{"formula": "ThGeTe", "sg": "Pnma", "xc": "r2SCAN meta-GGA", "net magnetization [μB per atom]": 0.00}
{"formula": "orthorhombic Zn₂MnPCl₃", "sg": "Pmm2", "xc": "r2SCAN meta-GGA", "net magnetization [μB per atom]": 0.00}